Calculated properties

Ba₄LiTl₃ (space group R3̄m, no. 166) by r²SCAN => states at Fermi level with spin-orbit coupling 0.76 per eV per atom
Au₄Si₂Y₃ (space group C2/m, no. 12) by r²SCAN => states at the Fermi level per eV per atom of its element (Y 4d) 0.46, states at the Fermi level per eV per atom of its element (Au 5d) 0.044, states at the Fermi level per eV per atom of its element (Si 3p) 0.16